DFT results

We ran PET-MAD-S 1.6 (machine-learned potential) on Rb2Ge3Te5 (C2/m) and found that its shear modulus (VRH average) is 7.54 GPa, its Hill-averaged Young's modulus is 19.89 GPa, its VRH Poisson's ratio is 0.319, its longitudinal sound speed in the polycrystalline material is 2.460 km/s, its v_t (polycrystal) is 1.269 km/s and its Θ_D (elastic) is 127.6 K.
When VTe5 (Cmcm) is calculated with PBEsol, the theoretical E_gap is 0.00 eV.
When Sn3Ag2Au (P63/mmc) is calculated with r2SCAN, the mass per unit volume is 9.216 g/cm^3, the average nearest-neighbor distance ⟨d_NN⟩ is 2.823 Å, the cell length a is 4.366 Å, the c is 16.78 Å and the ⟨d_NN⟩ (Ag site, 8-fold coordination) is 2.872 Å.
When ZnCdMg2Te4 (I-42m) (+2% equibiaxial strain in (001), other strain components zero) is calculated with PBEsol, the directionally averaged hole effective mass (harmonic mean) is 0.365 m_e, the E(ε) − E(0) is 6.439 meV/atom and the mean biaxial stress (tension positive) is 1.613 GPa.
When Ga2Cu3Pt3 (Pmmm) is calculated with r2SCAN, the bulk modulus B_0 is 194 GPa.
When BiBa3As4 (Immm) (+2.25% strain applied along the [001] axis) is calculated with r2SCAN, the cell length a is 4.857 Å, the unit cell dimension b is 6.422 Å, the c is 17.54 Å, the mass per unit volume is 5.588 g/cm^3, the average nearest-neighbor distance ⟨d_NN⟩ is 2.869 Å and the d_min(As–first shell) is 2.445 Å.
We ran r2SCAN on Ti8C2N3 (C2/m) (+0.75% biaxial strain parallel to (001)) and found that its average volume per atom is 12.0 Å^3/atom.
We ran PBEsol+SOC on PtCoMnTi (Pmmm) and found that its theoretical E_gap is 0.00 eV.
We ran HSE06 on CeCs2I6 (P-3m1) and found that its theoretical minimum direct energy gap is 1.883 eV and its directionally averaged hole effective mass (harmonic mean) is 0.872 m_e.
When AgLa2Si (Fm-3m) is calculated with r2SCAN, the bulk modulus B_0 is 61 GPa.
We ran PBEsol on Sc3S (Cmcm) and found that its average volume per atom is 19.3 Å^3/atom.
When CaSnO3 (R-3) (+0.75% shear strain between [0001] and [1-100]) is calculated with PET-OMat-S (machine-learned potential), the E(ε) − E(0) is 0.116 meV/atom and the shearing stress (τ) is 0.370 GPa.
When Sr2BiNbO6 (C2/m) is calculated with DD-RSH-CAM, the theoretical E_gap is 3.55 eV.
When Al5P2Bi3 (Imm2) is calculated with PBEsol, the average volume per atom is 26.6 Å^3/atom.
We ran HSE06 on Li7Cu (Fmmm) and found that its D(E) averaged from about 0.2 eV below to about 0.2 eV above E_F is 0.373 states/eV per atom.
When C4Br6 (C2/m) is calculated with rVV10 (remark: without LO-TO splitting), the highest optical phonon frequency at Γ is 2201 cm⁻¹.